First-principles data

When LiIn$_3$Sb$_2$Te$_2$ in No. 115 is calculated with r²SCAN+rVV10, the bulk elastic modulus is 35 GPa.

We ran DFT-r2SCAN on Mo$_4$Ru (01$\bar{1}$2) in No. 166 and found that its work function Φ is 3.97 eV.

When Ba$_2$W$_3$O$_{10}$ (1 0 0) in No. 12 is calculated with r²SCAN+rVV10, the work function Φ is 3.51 eV.

We ran r²SCAN+rVV10 on ZnMnAl$_4$S$_8$ in No. 81 and found that its maximum on-site magnetic moment is 4.18 μ_B, its magnetic polarization J is 0.00 T and its energy by which FM order is favored over the best competing order is -5 meV per magnetic atom.

When BeRh$_2$O$_4$ (1 2 1) in No. 62 is calculated with r²SCAN+U, the surface energy is 2.07 J/m².

We ran rev-vdW-DF2 on NbMoS$_4$ in No. 6 and found that its formation energy is -1.04 eV atom⁻¹.

We ran r²SCAN+rVV10 on ZnGaSnSb3 in C2221 and found that its density is 5.68 g/cc, its E$_{hull}$ (compound itself excluded from the hull) is 3 meV atom⁻¹ and its cohesive energy per atom is 2.88 eV atom⁻¹.

We ran DFT-r2SCAN on Ba$_2$ThO$_4$ in No. 55 and found that its density is 7.01 g/cc, its E$_{hull}$ (compound itself excluded from the hull) is -20 meV atom⁻¹ and its cohesive energy per atom is 6.45 eV atom⁻¹.

When Pb$_2$Ti$_3$O$_8$ in No. 12 is calculated with DFT-r2SCAN, the density is 6.31 g/cc, the E$_{hull}$ (compound itself excluded from the hull) is 26 meV atom⁻¹ and the cohesive energy per atom is 5.96 eV atom⁻¹.

We ran r²SCAN, from the Fermi surface on Pd3Se4 in Fd-3m and found that its ⟨ħω_p⟩ is 2.86 eV.

When Ti2V4O9 in P-3c1 is calculated with r²SCAN+U, with HSE06's ε∞, the top of the phonon spectrum at Γ with the LO–TO correction applied is 726 cm⁻¹.

We ran r²SCAN+U on LaMnGaO$_5$ in No. 55 and found that its mean atomic volume is 11.9 Å3/atom.